Q: What does PET-OMAD-S (machine-learned potential) give for SrIr$_2$SnSb (space group #129)?
A: The arithmetic mean of the Voigt and Reuss shear moduli is 35.87 GPa, the Young's modulus (Voigt–Reuss–Hill average) is 97.48 GPa, the single-crystal elastic constant C11 is 143.5 GPa, the single-crystal elastic constant C12 is 87.41 GPa, the single-crystal elastic constant C13 is 102.3 GPa and the single-crystal elastic constant C33 is 180.8 GPa.

Q: What does PBEsol give for HgCN2 (space group C2/m)?
A: The arithmetic mean of the Voigt and Reuss shear moduli is 11.69 GPa, the Young's modulus (Voigt–Reuss–Hill average) is 33.59 GPa, the Poisson's ratio (Voigt–Reuss–Hill average) is 0.437, the longitudinal sound speed in the polycrystalline material is 3.821 km s⁻¹, the S-wave velocity of the polycrystalline material is 1.277 km s⁻¹ and the Debye temperature Θ$_D$ from the average sound velocity is 179.7 K.

Q: What does PET-OMAD-S (machine-learned potential) give for TaWAs$_2$ (space group #38)?
A: The arithmetic mean of the Voigt and Reuss shear moduli is 73.98 GPa, the Young's modulus (Voigt–Reuss–Hill average) is 196.2 GPa, the ω$_{max}$(Γ) of the simulation cell is 280.8 cm^-1, the E$_{mix}$ (ref. WAs and TaAs, both Cmcm) is 11.02 meV per atom, the Poisson's ratio (Voigt–Reuss–Hill average) is 0.326 and the longitudinal sound speed in the polycrystalline material is 4.660 km s⁻¹.

Q: What does HSE06 give for ordered Cs$_{0.5}$K$_{0.5}$O$_4$Br$_{0.5}$Cl$_{0.5}$ (space group #160)?
A: The arithmetic mean of the Voigt and Reuss shear moduli is 4.63 GPa, the Young's modulus (Voigt–Reuss–Hill average) is 12.40 GPa, the E$_{mix}$ (ref. CsKO$_8$Cl$_2$ and CsKO$_8$Br$_2$, both R-3m) is 1.261 meV per atom, the Poisson's ratio (Voigt–Reuss–Hill average) is 0.340, the longitudinal sound speed in the polycrystalline material is 2.495 km s⁻¹ and the S-wave velocity of the polycrystalline material is 1.228 km s⁻¹.

Q: What does SevenNet-l3i5 (machine-learned potential) give for Ir$_4$Cu (space group #87)?
A: The arithmetic mean of the Voigt and Reuss shear moduli is 90.51 GPa, the Young's modulus (Voigt–Reuss–Hill average) is 246.7 GPa, the single-crystal elastic constant C11 is 390.5 GPa, the single-crystal elastic constant C12 is 248.3 GPa, the single-crystal elastic constant C13 is 262.2 GPa and the single-crystal elastic constant C33 is 367.7 GPa.

Q: What does Stillinger-Weber (force field) give for ZnCdHg2S3Se (space group Pm)?
A: The arithmetic mean of the Voigt and Reuss shear moduli is 28.20 GPa, the Young's modulus (Voigt–Reuss–Hill average) is 73.95 GPa, the ω$_{max}$(Γ) of the simulation cell is 424.1 cm^-1, the E$_{mix}$ (ref. Cd$_2$Hg$_2$S$_3$Se and Zn$_2$Hg$_2$S$_3$Se, both Pm) is 6.833 meV per atom, the Poisson's ratio (Voigt–Reuss–Hill average) is 0.311 and the longitudinal sound speed in the polycrystalline material is 4.005 km s⁻¹.

Q: What does PBEsol give for W$_3$SiGe$_5$ (space group #5)?
A: The arithmetic mean of the Voigt and Reuss shear moduli is 113.7 GPa, the Young's modulus (Voigt–Reuss–Hill average) is 286.2 GPa, the ω$_{max}$(Γ) of the simulation cell is 354.5 cm^-1, the E$_{mix}$ (ref. WSi$_2$ and WGe$_2$, both P6222) is 14.34 meV per atom, the Poisson's ratio (Voigt–Reuss–Hill average) is 0.259 and the longitudinal sound speed in the polycrystalline material is 5.431 km s⁻¹.

Q: What does SevenNet-0 (machine-learned potential) give for Ga2ZnPdSc4 (space group R-3m)?
A: The arithmetic mean of the Voigt and Reuss shear moduli is 13.91 GPa, the Young's modulus (Voigt–Reuss–Hill average) is 39.44 GPa, the single-crystal elastic constant C11 is 99.54 GPa, the single-crystal elastic constant C12 is 69.51 GPa, the single-crystal elastic constant C13 is 66.83 GPa and the single-crystal elastic constant C33 is 113.6 GPa.

Task: estimate the Hartree-Fock result for AlSiS3 (space group P-31m).
Answer: arithmetic mean of the Voigt and Reuss shear moduli 52.81 GPa, Young's modulus (Voigt–Reuss–Hill average) 130.6 GPa, single-crystal elastic constant C11 191.2 GPa, single-crystal elastic constant C12 55.50 GPa, single-crystal elastic constant C13 36.73 GPa and single-crystal elastic constant C33 124.8 GPa

Q: What does PET-OMAD-S (machine-learned potential) give for Sr2Pt4Si3 (space group I-4m2)?
A: The arithmetic mean of the Voigt and Reuss shear moduli is 40.19 GPa, the Young's modulus (Voigt–Reuss–Hill average) is 108.3 GPa, the single-crystal elastic constant C11 is 172.2 GPa, the single-crystal elastic constant C12 is 72.10 GPa, the single-crystal elastic constant C13 is 96.16 GPa and the single-crystal elastic constant C33 is 200.4 GPa.

Q: What does PET-MAD-S 1.6 (machine-learned potential) give for AgZn$_2$GaTe$_4$ (space group #6)?
A: The arithmetic mean of the Voigt and Reuss shear moduli is 17.02 GPa, the Young's modulus (Voigt–Reuss–Hill average) is 45.23 GPa, the ω$_{max}$(Γ) of the simulation cell is 216.3 cm^-1, the Poisson's ratio (Voigt–Reuss–Hill average) is 0.328, the longitudinal sound speed in the polycrystalline material is 3.428 km s⁻¹ and the S-wave velocity of the polycrystalline material is 1.732 km s⁻¹.

Task: estimate the MACE-MPA-0 (machine-learned potential) result for Sr$_2$RhGa (space group #160).
Answer: arithmetic mean of the Voigt and Reuss shear moduli 9.79 GPa, Young's modulus (Voigt–Reuss–Hill average) 25.92 GPa, single-crystal elastic constant C11 50.16 GPa, single-crystal elastic constant C12 28.58 GPa, single-crystal elastic constant C13 10.97 GPa and single-crystal elastic constant C33 31.78 GPa

Task: estimate the MACE-MPA-0 (machine-learned potential) result for CsCO3 (space group R-3c) (remark: doubtful: it relaxed to a cell whose proportions differ from the given one's by over 8%).
Answer: arithmetic mean of the Voigt and Reuss shear moduli 4.97 GPa, Young's modulus (Voigt–Reuss–Hill average) 13.76 GPa, single-crystal elastic constant C11 27.44 GPa, single-crystal elastic constant C12 14.21 GPa, single-crystal elastic constant C13 16.09 GPa and single-crystal elastic constant C33 29.05 GPa

Q: What does SevenNet-l3i5 (machine-learned potential) give for Rb$_2$AcOsO$_6$ (space group #225)?
A: The arithmetic mean of the Voigt and Reuss shear moduli is 45.73 GPa, the Young's modulus (Voigt–Reuss–Hill average) is 117.8 GPa, the single-crystal elastic constant C11 is 177.7 GPa, the single-crystal elastic constant C12 is 50.38 GPa, the single-crystal elastic constant C44 is 36.55 GPa and the Poisson's ratio (Voigt–Reuss–Hill average) is 0.288.

Q: What does EAM (force field) give for Co$_2$AgCu (space group #139) (remark: doubtful: it relaxed to a cell whose proportions differ from the given one's by over 8%)?
A: The arithmetic mean of the Voigt and Reuss shear moduli is 38.97 GPa, the Young's modulus (Voigt–Reuss–Hill average) is 107.0 GPa, the single-crystal elastic constant C11 is 160.2 GPa, the single-crystal elastic constant C12 is 133.3 GPa, the single-crystal elastic constant C13 is 124.4 GPa and the single-crystal elastic constant C33 is 177.1 GPa.

Q: What does PET-OMat-S (machine-learned potential) give for Ca$_5$Zn$_4$Ge (space group #123)?
A: The arithmetic mean of the Voigt and Reuss shear moduli is 19.85 GPa, the Young's modulus (Voigt–Reuss–Hill average) is 49.58 GPa, the single-crystal elastic constant C11 is 49.08 GPa, the single-crystal elastic constant C12 is 28.12 GPa, the single-crystal elastic constant C13 is 22.59 GPa and the single-crystal elastic constant C33 is 51.39 GPa.